Ti substituting for In, with H added, near the a-HfO2/a-In3GaZn2O8 interface, 3.1 Å from interface 1 on the amorphous In3GaZn2O8 side
functional: HISS
remark: one site in one model; shallow levels aren't counted
most stable charge state over the full EF range of the a-In3GaZn2O8 bandgap: 2 e

O vacancy with added F near the amorphous Al2O3/amorphous In3GaZn2O8 interface, 0.6 Å from interface 2 on the amorphous In3GaZn2O8 side
functional: HSE06
remark: one site in one model; shallow levels aren't counted
most stable charge state over the full EF range of the a-In3GaZn2O8 bandgap: 1 e